Relaxed structures from a DFT study of the aqueous cleavage of the Ge-Si bond of GeH2(OH)-SiH3 (a cluster model of SiGe) by water (helped by H3PO4); 3 further explicit waters

They can include metastable forms and fragments. Learned potentials proposed many of the starting structures.

The reactants' complex (1 Ge, 17 H, 9 O, 1 P and 1 Si atoms, singlet), relaxed in B3LYP-D4 in a continuum of water:
29
pbc="F F F"
O 2.328 0.994 0.318
Ge 2.147 0.512 2.15
Si 0.994 -1.587 2.218
O -3.476 0.862 -2.128
O -0.858 -1.352 -1.046
P -0.089 -0.223 -1.867
O -1.077 0.229 -3.027
O 0.173 0.97 -0.952
O 1.114 -0.852 -2.499
O -1.414 1.736 1.123
O -2.923 -0.318 0.3
O 3.459 -0.688 -1.237
H 2.888 0.329 -0.234
H 1.396 1.732 2.697
H 3.617 0.487 2.586
H 1.28 -2.215 3.532
H -0.462 -1.368 2.07
H 1.509 -2.443 1.123
H -3.434 0.468 -1.225
H -3.602 1.813 -1.985
H -1.636 -1.03 -0.507
H -1.988 0.527 -2.711
H 1.414 1.023 -0.201
H -0.799 1.495 0.386
H -0.884 1.658 1.931
H -3.462 -0.808 0.937
H -2.47 0.414 0.797
H 2.613 -0.833 -1.751
H 3.643 -1.532 -0.797

The products' complex (1 Ge, 17 H, 9 O, 1 P and 1 Si atoms, singlet), relaxed in B3LYP-D4 in a continuum of water:
29
pbc="F F F"
O -1.278 -0.924 -0.315
Ge -1.38 -1.495 1.406
Si 1.916 -3.51 -0.835
O -0.623 2.739 -2.164
O 1.077 -0.274 -1.147
P 1.967 0.648 -0.238
O 2.085 -0.022 1.18
O 1.187 2.015 -0.043
O 3.29 0.88 -0.852
O -0.205 -0.455 2.327
O -0.883 2.084 1.561
O -2.451 1.514 -0.573
H -1.806 -0.095 -0.451
H -0.813 -2.906 1.442
H -2.794 -1.229 1.925
H 0.6 -3.346 -1.496
H 2.24 -4.958 -0.762
H 1.868 -2.958 0.537
H -0.412 2.256 -2.978
H 0.12 2.542 -1.557
H 0.149 -0.528 -0.806
H 2.969 -2.823 -1.622
H 0.423 2.038 0.622
H 1.208 -0.248 1.647
H -0.505 0.485 2.29
H -1.613 1.976 0.9
H -1.054 2.911 2.038
H -1.903 1.983 -1.255
H -3.379 1.701 -0.781

An intermediate (1 Ge, 17 H, 9 O, 1 P and 1 Si atoms, singlet), relaxed in B3LYP-D4 in a continuum of water:
29
pbc="F F F"
O -2.507 0.062 -0.938
Ge -3.097 1.774 -0.711
Si 0.827 -2.936 0.582
O 3.966 -1.095 -1.259
O 0.348 -0.182 -1.154
P 1.241 1.03 -0.65
O 0.51 2.319 -1.148
O 1.479 0.958 0.819
O 2.542 1.056 -1.518
O -0.783 1.117 2.244
O -1.738 -1.052 1.247
O -1.733 2.644 0.115
H -1.622 0.041 -1.357
H -3.24 2.461 -2.065
H -4.301 1.646 0.216
H 2.229 -2.821 0.001
H 1.202 -3.314 2
H 0.464 -4.3 0.035
H 4.188 -1.495 -2.116
H 3.393 -1.751 -0.817
H 0.358 -0.995 -0.545
H 3.123 0.223 -1.435
H -0.685 1.269 3.196
H 0.132 1.095 1.851
H -1.379 -0.234 1.751
H -2.126 -0.663 0.378
H -0.903 -1.602 0.956
H -0.369 2.507 -0.665
H -1.517 2.241 0.989

An intermediate (1 Ge, 17 H, 9 O, 1 P and 1 Si atoms, singlet), relaxed in B3LYP-D4 in a continuum of water:
29
pbc="F F F"
O 1.277 1.606 0.136
Ge 0.063 2.777 0.759
Si 1.281 -0.2 -2.914
O -1.441 1.756 1.191
O 2.197 -0.422 1.469
P 1.714 -1.871 1.096
O 2.053 -2.149 -0.414
O 0.132 -1.865 1.213
O 2.336 -2.865 1.994
O -1.135 -1.556 -1.023
O -1.055 -0.047 2.924
O -2.643 0.697 -0.751
H 1.192 1.404 -0.82
H -0.427 3.702 -0.344
H 0.571 3.269 2.102
H 0.342 -0.125 -4.102
H 2.605 -0.25 -3.648
H 1.285 1.288 -2.565
H -1.311 1.027 1.923
H -1.965 1.328 0.391
H 1.808 0.349 0.941
H 1.673 -1.525 -1.144
H -0.392 -1.778 0.344
H -0.368 -1.308 -1.614
H -1.51 -2.367 -1.404
H -0.656 -0.782 2.403
H -1.876 -0.403 3.299
H -3.565 0.477 -0.545
H -2.184 -0.169 -0.896
